Calculated properties

WC run on ordered Hg0.5Zn0.5Se (space group #31) (remark: doubtful: it includes the strain energy of another functional's geometry) finished: formation energy from the elements = -0.43 eV atom⁻¹
r2SCAN+D4 run on Ac2S2Te(11-20) surface (space group #164), 4.8 Å film finished: CBM depth below vacuum = 2.39 eV
DFT-LDA run on Tl2TaCl6 (space group P-3m1) finished: average volume per atom = 23.8 Å3/atom
HSE12s run on ILaNiO6(11-20) surface (space group #149), 10.4 Å film finished: CBM depth below vacuum = 5.34 eV
GGA-PBEsol run on Fe11Si5 (space group #221), Ga substituting for Fe (next to 8 Fe), 1 in 22 finished: substitutional energy = -0.04 eV
HSE run on MgPd2Pt5 (space group #12), In substituting for Pd, 1 in 8 (remark: doubtful) finished: substitutional energy = -1.80 eV
HSE run on Au5Ni, (100)-cut slab, about 13 Å thick ({100} on the underlying tetragonal axes), with Cu for the outermost Au (remark: doubtful) finished: work function Φ = 4.55 eV
GGA-PBEsol run on Y3Ag2In (space group P4/mmm) (remark: without LO-TO splitting) finished: maximum zone-center phonon frequency (no LO-TO splitting) = 154 cm-1
TASK run on AlGa2Ni2 (space group #164) finished: electronic density of states near the Fermi level (within about 0.2 eV) = 0.229 states/eV per atom
GGA-PBEsol run on Al7AsP6 (space group #160), neutral P-site vacancy (site 5 of 6), 56-atom cell (remark: doubtful: the moment doesn't fit the electron count, so bands are partly filled on this k-mesh) finished: calculated gap between the highest occupied and lowest unoccupied levels = 0.000 eV
GFN1-xTB (tight binding) run on Mo2Se8TiW (space group #44), neutral Mo-site vacancy, 24-atom cell finished: electronic density of states near the Fermi level (within about 0.4 eV) = 0.619 states/eV per atom
GGA-PBEsol run on CuNb2Si2 (space group #71) finished: average volume per atom = 14.3 Å3/atom
MACE-MPA-0 (machine-learned potential) run on IrLaO6Sb(11-20) surface (space group #149), 7.9 Å film finished: surface energy per unit area = 1.18 J/m²
MS-B86bl run on Cr3Pd2(110) surface (space group #139), 5.9 Å film (remark: doubtful) finished: total magnetic moment per atom = 1.44 Bohr magnetons per atom
r2SCAN+D3(BJ) run on CuC4NH3I (space group #2), 2D sheet, 2 layers finished: ionization potential (IP) = 4.41 eV
HSE run on Co2NiRh(11-20) surface (space group #156), 3.8 Å film finished: calculated bandgap energy = 0.00 eV
GAM run on Au2PRbSe4 (space group #23) (remark: doubtful: it includes the strain energy of another functional's geometry) finished: formation energy from the elements = -0.36 eV atom⁻¹
BLYP run on MnPdPt4 (space group #12) (remark: not the ground state; doubtful: it includes the strain energy of another functional's geometry) finished: mixing energy relative to MnPt5 and MnPd5 in the C2/m structure = -2.560 meV atom⁻¹
DFT-LDA run on Mo3Ti5 (space group #25) finished: electronic density of states near the Fermi level (within about 0.4 eV) = 1.458 states/eV per atom
BLYP run on Ba2LiO6Ru (space group #225) finished: electronic density of states near the Fermi level (within about 0.4 eV) = 0.563 states/eV per atom, maximum atom-resolved spin moment = 0.002 μB
DFT-LDA run on CdFHO (space group #31) finished: formation energy from the elements = -1.70 eV atom⁻¹
r2SCAN+D3(BJ) run on NaAgV2O4F4 (space group P2/c), Hf substituting for V, 1 in 8 finished: total spin moment m_s of the cell = 1 μB, maximum atom-resolved spin moment = 0.314 μB
HSE run on B4NiO7 (space group #63) finished: calculated gap between the highest occupied and lowest unoccupied levels = 4.740 eV, maximum atom-resolved spin moment = 1.749 μB
DFT-LDA run on AsBa2BiCd(110) surface (space group #36), 13.7 Å film (remark: doubtful: it includes the strain energy of another functional's geometry) finished: surface energy per unit area = 0.80 J/m²